Simulation summary

We ran PBE0-D3(BJ)//ωB97X-D3(BJ) on the capture of a free electron by vapor-phase Ru(CO)(PH$_3$) with dissociation to Ru(PH$_3$)⁻ + CO (remark: not checked against measurements; a ground state's spin is unsure) and found that its thermochemical threshold at 0 K is 1.70 eV.
We ran ωB97M-V//ωB97X-D3(BJ) on the gas-phase dissociative electron attachment e⁻ + Si(CH2Ph)(OMe)3 → Si(OMe)3 + CH2Ph⁻ (remark: not checked against measurements) and found that its thermochemical threshold at 0 K is 2.87 eV.
When the gas-phase dissociative electron attachment e⁻ + C6HF5 → C6HF4 (SMILES Fc1[c]cc(F)c(F)c1F) + F⁻ (parent molecule: pentafluorobenzene) is calculated with PBE0-D3(BJ)//ωB97X-D3(BJ) (remark: not checked against measurements), the thermochemical threshold at 0 K is 2.01 eV.
When the gas-phase dissociative electron attachment e⁻ + Rh(iPr-amd)(CO) → Rh(iPr-amd)⁻ + CO (iPr-amd: N,N'-diisopropylacetamidinato) is calculated with PBE0-D3(BJ)//ωB97X-D3(BJ) (remark: not checked against measurements; a ground state's spin is unsure), the thermochemical threshold at 0 K is 2.07 eV.